crystal; space group; case; theory; computed bandgap [eV]; experiment
beryllium zinc sulfide (BeZnS2); Pna21, No. 33; -; SCAN+rVV10; 3.97; -
TeSe(010) surface; P212121, No. 19; 16.4 Å film; MVS; 0.00; bulk Se0.5Te0.5 (alloy, P3121): optical gap = 0.75 eV (approximate, nominal composition, optical absorption)